First-principles data

crystal; space group; case; functional; remark; result; measured
Li4Tl2ICl5; I-42m; -; DFT (r2SCAN); doubtful; hole conductivity effective mass (directional harmonic mean) 1.831 mₑ; -
Co2Pt2Cu3; C2/m, #12; -; PBEsol+DMFT; -; "maximum PM-phase persistent d-shell moment 1.536 Bohr magnetons; max. instantaneous d moment 1.841 Bohr magnetons; ratio of the quasiparticle effective mass to the band mass 6.477"; -
CuAsSe2; Pnma, #62; -; DFT (LDA); doubtful: it includes the strain energy of another functional's geometry; formation energy 0.0 eV per atom; CuAsSe2 (phase not stated): formation enthalpy = -73.8 kJ/mol (298 K, EMF)
CuAg2Sn3Sb3; R3; -; r²SCAN+rVV10; -; formation energy 0.1 eV per atom; -
TiPt; P4/mmm; (110) surface, 17.7 Å film; DFT (r2SCAN); -; surface energy per unit area 2.3 J/m2; -
Ti6CSb; R-3; Bi substituting for Sb, 1 in 4; SG4; doubtful: it includes the strain energy of another functional's geometry; energy of substitution 1.0 eV; -
(101)-oriented SrNi4Ga2 surface; I4/mcm, #140; 7.9 Å film; hybrid DFT (HSE06); -; calculated band gap 0.0 eV; -
Ta4Ni5Sn5; I-4, #82; neutral Sn vacancy (V(Sn)) (9-fold site), 28-atom cell, from the pure elements; PET-OMat-S (machine-learned potential); -; formation energy 4.1 eV; -
ZrPtSe2Te2; P-3m1, #164; neutral Te interstitial (Te(i)), 24-atom cell; DFT (r2SCAN); -; near-Fermi-level density of states (DOS, window half-width ≈ 0.4 eV) 0.360 states/eV per atom; -
(100)-oriented Ca4Rh2Zn3 surface; C2/m, #12; 14.5 Å film; DFT (LDA); doubtful; near-Fermi-level density of states (DOS, window half-width ≈ 0.2 eV) 0.483 states/eV per atom; -
(100)-oriented AgZn2GaO4 surface; I-42m, #121; 9.6 Å film; hybrid DFT (HSE06); -; ionization potential (IP) 7.6 eV; -
arsenic (As); P21/c, #14; -; HSE06+D3(BJ); -; calculated band gap 0.3 eV; As (amorphous): band gap = 1.18 eV (300 K)
tetrapalladium sulfide (Pd4S); P-421c, #114; -; DFT (PBEsol); -; "elastic tensor component C33 232.2 GPa; elastic tensor component C44 40.17 GPa; Poisson's ratio (Hill) 0.378; speed of sound (longitudinal, polycrystalline) 4.810 km s⁻¹; aggregate shear-wave velocity V_S 2.133 km s⁻¹; θ_D^el 294.4 K"; -
In2AsSb; Pm; Si substituting for Sb (site 3 of 3), 1 in 6; DFT (LDA); -; calculated HOMO-LUMO energy gap ΔE_HL 0.000 eV; -
Mg2Ir5AlB2; P4/mbm, #127; Co atom occupying an Ir lattice site (Co(Ir)) (4-fold site), 1 in 20; DFT (r2SCAN); -; near-Fermi-level density of states (DOS, window half-width ≈ 0.4 eV) 0.285 states/eV per atom; -
FeCoTe4; P2/m, #10; freestanding sheet, 2 layers; DFT (r2SCAN); -; calculated band gap 0.0 eV; -
Ba2MgF6; -; thin film exposing the (100) face, about 8 Å thick (on the ordered crystal's own axes), with H for the outermost F; hybrid DFT (HSE06); -; electron affinity 1.2 eV; -
CaLaAl2Si2; P-3m1, #164; -; DFT (LDA); -; near-Fermi-level density of states (DOS, window half-width ≈ 0.4 eV) 0.444 states/eV per atom; -
SrPdPt2O6; Cmmm, #65; -; DFT (PBEsol); -; near-Fermi-level density of states (DOS, window half-width ≈ 0.4 eV) 0.198 states/eV per atom; -
L21 NbRu2Al; -; vanadium atom occupying a Ru lattice site, 1 in 16; HSE12s; -; "near-Fermi-level density of states (DOS, window half-width ≈ 0.4 eV) 0.022 states/eV per atom; spin polarization around the Fermi energy -5.54 %; total magnetic moment per cell 3 Bohr magnetons; maximum atom-resolved spin moment 2.418 Bohr magnetons"; -
Ga3AlN2As2; Pm, #6; neutral antisite As on the N sublattice (As(N)) (next to 1 Al and 3 Ga), 32-atom cell; DFT (r2SCAN); -; "mean outward NN displacement Δr around the defect 0.362 Å; maximum atomic displacement in the host lattice 0.376 Å"; -
Ti6CN2; P42/mnm; -; DFT (PBEsol); -; "near-Fermi-level density of states (DOS, window half-width ≈ 0.4 eV) 0.550 states/eV per atom; G_VRH 130.2 GPa; modulus of elasticity (Hill average) 324.2 GPa; elastic tensor component C11 340.5 GPa; elastic tensor component C12 173.0 GPa; elastic tensor component C13 112.0 GPa"; -
Pt5Ni7; C2/m, #12; -; DFT (r2SCAN); -; net magnetic moment μ 0.6 μ_B/atom; -
ordered In0.5Al0.5Sb; R3m, #160; Ge atom occupying an Al lattice site (Ge(Al)) (site 2 of 2), 1 in 8; DFT (r2SCAN); -; calculated HOMO-LUMO energy gap ΔE_HL 0.000 eV; -